Simulation summary

Ba2CuAsP (space group Cmc21) by r2SCAN+rVV10 => interband ε2 (0.5 eV) 14, interband ε2 (0.75 eV) 3.0, interband ε2 (1 eV) 4.7, interband ε2 (1.25 eV) 5.2, interband ε2 (1.5 eV) 8.4, interband ε2 (2 eV) 6.9
SrRh2As2 (space group P4/nmm) by DFT-r2SCAN => interband ε2 (3 eV) 6.9, interband ε2 (5 eV) 7.3